Al<sub>2</sub>C<sub>2</sub>NbTi<sub>3</sub> (space group No. 156), (11-20) face, 7.7 Å film by GGA-PBEsol (remark: doubtful: it includes the strain energy of another functional's geometry) -> specific surface energy 2.8 J m-2
Hf<sub>5</sub>N<sub>6</sub>Nb (space group No. 12), (100) face, 4.7 Å film by GGA-PBEsol -> density of states N(E) averaged over approximately E<sub>F</sub> ± 0.2 eV 0.566 states/eV per atom
ε-InSe (space group P-6m2) by PBE+D3(BJ) -> mean atomic volume 29 A^3/atom
PdSi<sub>4</sub>Ti<sub>3</sub> (space group No. 6) by MACE-MPA-0 (machine-learned potential) -> ΔE<sub>f</sub> -0.6 eV atom⁻¹
Hf<sub>2</sub>S<sub>6</sub>Zr (space group No. 12) by MACE-MPA-0+D3(BJ) (machine-learned potential) -> ΔE<sub>f</sub> -1.7 eV atom⁻¹
Au<sub>3</sub>CoTh<sub>2</sub> (space group No. 187) by GGA-PBEsol (remark: doubtful: the cell and its end members may not have kept one structure) -> mixing enthalpy with respect to P6/mmm ThAu<sub>2</sub> and P6/mmm ThCo<sub>2</sub> 151.8 meV per atom
EuGaAl2As (space group P3m1), Fe substituting for Al (7-fold site), 1 in 12 by r2SCAN meta-GGA -> net μ<sub>spin</sub> per cell 45.49 Bohr magnetons, maximum spin magnetic moment on a single atom 6.808 Bohr magnetons
HfO<sub>8</sub>Si<sub>2</sub>Zr (space group No. 119), neutral Zr-on-Si antisite defect (Zr<sub>Si</sub>) (site 2 of 2), 36-atom cell by GGA-PBEsol -> average displacement of first-nearest-neighbor atoms away from the defect site 0.205 angstrom, maximum host-atom displacement Δr<sub>max</sub> 0.525 angstrom
HfSi<sub>4</sub>Ti (space group No. 22), neutral Si vacancy (V<sub>Si</sub>) (10-fold site), 36-atom cell, from the pure elements by PET-MAD-S 1.6 (machine-learned potential) -> ΔE<sub>f</sub> 1.9 eV
AlInN<sub>5</sub>Sc<sub>3</sub> (space group No. 44) by DFT-LDA -> mean interatomic distance between aluminum and its 6 nearest neighbouring atoms 2.132 angstrom
Cl<sub>4</sub>CuZn (space group No. 115) by PBE+D3(BJ) -> maximum spin magnetic moment on a single atom 0.466 Bohr magnetons
AsBeLi (space group No. 129), (100) face, 9.4 Å film by DFT-LDA -> ionization potential (IP) 4.4 eV